compound  system  functional  remark  bond length r(H–C) in the defect centre [Å]
4H-SiC  complex formed by a vanadium dopant on a Si site and the H interstitial, 4H, q = +2, point group C3v  RPBE at r²SCAN's lattice  further local modes may be missing  1.094